Q: What does r2SCAN+rVV10 give for GaRbGe4Se10 in P-1?
A: The formation energy from the elements is -0.50 eV/atom.

Task: estimate the r2SCAN result for Tb4Ga13 in P4/mmm.
Answer: volumetric mass density 7.84 g/cm³, energy above the convex hull of competing phases 49 meV atom⁻¹ and density of states at the Fermi level 0.35 per eV per atom

Task: estimate the r2SCAN+rVV10 result for Hf2CsAs3 in P-3m1.
Answer: volume per atom 25.2 Å³/atom

Q: What does HSE06 give for RhAgS2 in R-3m?
A: The calculated minimum vertical gap between the valence and conduction bands is 2.13 eV and the calculated E_gap with SO coupling is 1.61 eV.

Task: estimate the r2SCAN+U result for FeAsO3 in Pnma.
Answer: B0 147 GPa

Q: What does r2SCAN give for PtCo35Y12B24 in Cmmm?
A: The volumetric mass density is 7.62 g/cm³, the energy above the convex hull of competing phases is 45 meV atom⁻¹, the crystal binding energy relative to isolated atoms is 5.54 eV/atom and the density of states at the Fermi level is 0.26 per eV per atom.

Task: estimate the DD-r2SCANH with spin-orbit coupling result for AlGeAsO6 in P42nm.
Answer: calculated band gap 5.26 eV

Q: What does r2SCAN+rVV10 give for Ag4CuAl2F12 in P-1?
A: The rigidity modulus is 21 GPa and the Young's modulus is 58 GPa.

Q: What does r2SCAN give for ZrCe2O6 in C2/c?
A: The energy above the convex hull of competing phases is 50 meV atom⁻¹.

Q: What does r2SCAN give for Ga4Co14Fe12Rb in P4/mmm?
A: The rigidity modulus is 42 GPa and the Young's modulus is 110 GPa.

Task: estimate the r2SCAN+rVV10 result for the (102) face of Mg4Se3S in I-42m.
Answer: IP 6.39 eV

Task: estimate the RPA, on RPBE's structures result for the (101) face of dinickel boride in I4/mcm.
Answer: E_ads(H) from the RPA -0.29 eV, E_ads^RPA(CO) -1.31 eV and adsorption energy difference (H minus CO) in the random phase approximation 1.03 eV

Q: What does a learned potential, on a structure that the potential relaxed and DFT didn't give for GeB2O4 in Cm?
A: The volume of the MLFF-optimized structure without DFT optimization is 9.16 Å³/atom, the formation energy from a machine-learning potential on its own relaxed structure without DFT relaxation is -2.175 eV/atom and the energy relative to competing phases from a machine-learning potential, on a geometry optimized with the potential but not with DFT is 174 meV atom⁻¹.

Q: What does r2SCAN give for KBaNb5O9 in P4mm?
A: The volume per atom is 13.2 Å³/atom.

Q: What does r2SCAN give for V3La2K3O12 in C2/c?
A: The calculated minimum vertical gap between the valence and conduction bands is 4.17 eV.

Task: estimate the r2SCAN result for Nd5CSe4 in C2/m.
Answer: volumetric mass density 6.88 g/cm³, energy above the convex hull of competing phases -3 meV atom⁻¹ and density of states at the Fermi level 0.38 per eV per atom

Task: estimate the HSE06 result for Ti2Pb2BaO7 in Imm2.
Answer: calculated band gap 3.61 eV

Task: estimate the HSE06 result for AlScLu2O6 in P21/c.
Answer: calculated minimum vertical gap between the valence and conduction bands 6.67 eV, volumetric mass density 7.89 g/cm³ and energy above the convex hull of competing phases 48 meV atom⁻¹

Q: What does r2SCAN give for Fe4Sm3Ge13 in P42/mmc?
A: The volumetric mass density is 7.73 g/cm³, the energy above the convex hull of competing phases is 142 meV atom⁻¹ and the density of states at the Fermi level is 0.42 per eV per atom.

Q: What does r2SCAN give for ZGP in P-4m2?
A: The formation energy from the elements is -0.26 eV/atom.
In the lab, ZnGeP2 (I-42d) shows a formation enthalpy of -96.7 kJ/mol, or -0.251 eV/atom.

Task: estimate the full matrix elements in PBEsol, on HSE06's bands result for GaIn2N3 in Cmc21 (carriers: electrons).
Answer: electron mobility calculated with full electron–phonon matrix elements 3600 cm²/Vs

Q: What does r2SCAN+rVV10 give for HfSc3C3 in I4132?
A: The rigidity modulus is 100 GPa and the Young's modulus is 238 GPa.

Q: What does HSE06 give for PbCa3S4 in I4132?
A: The calculated minimum vertical gap between the valence and conduction bands is 3.62 eV and the calculated E_gap with SO coupling is 3.31 eV.

Task: estimate the r2SCAN+U result for CuCoO2 in P42/mmc.
Answer: formation energy from the elements -1.00 eV/atom

Task: estimate the r2SCAN result for TaSbO4F2 in P-1.
Answer: volumetric mass density 6.11 g/cm³, energy above the convex hull of competing phases 18 meV atom⁻¹ and crystal binding energy relative to isolated atoms 5.45 eV/atom

Q: What does HSE06 give for SnCdAsP in I212121?
A: The calculated band gap is 0.75 eV.

Q: What does r2SCAN give for the (001) face of NbThGe in P4/nmm?
A: The work function Φ is 2.93 eV.

Task: estimate the r2SCAN result for AlFe3HfSc in P63mc.
Answer: magnetic moment 0.00 μB per atom

Task: estimate the r2SCAN+rVV10 result for Ca4PBr5 in P21/m.
Answer: magnetic moment 0.00 μB per atom

Q: What does r2SCAN+U give for VSiO3 in C2/c?
A: The formation energy from the elements is -2.74 eV/atom.

Task: estimate the r2SCAN+rVV10 result for (As4SeS2)(As4S3) in P1.
Answer: B0 11 GPa

Q: What does r2SCAN give for WZn2MgO6 in R3?
A: The volumetric mass density is 6.79 g/cm³, the energy above the convex hull of competing phases is 64 meV atom⁻¹ and the crystal binding energy relative to isolated atoms is 5.13 eV/atom.